First-principles data

Formula; Space group; Theory; Result; expt.
trigonal yttrium oxyfluoride (YOF); P-3m1, trigonal; r²SCAN+D4; "mass per unit volume 4.98 g/cc; energy above the convex hull of competing phases 65 meV per atom"; YOF (phase not stated): density = 5.18 g/cm³
tetragonal LiInSnTe4; I-4, tetragonal; r²SCAN+rVV10; "mass per unit volume 5.22 g/cc; energy above the convex hull of competing phases 37 meV per atom; cohesive energy E_c 3.01 eV per atom"; -
orthorhombic Rb2ZrSF4; Immm, orthorhombic; r²SCAN+rVV10; "mass per unit volume 3.66 g/cc; energy above the convex hull of competing phases 47 meV per atom; cohesive energy E_c 4.98 eV per atom"; -
tetragonal K6Zn2O5; I-42m, tetragonal; r²SCAN; "mass per unit volume 3.02 g/cc; energy above the convex hull of competing phases 111 meV per atom; cohesive energy E_c 3.02 eV per atom"; -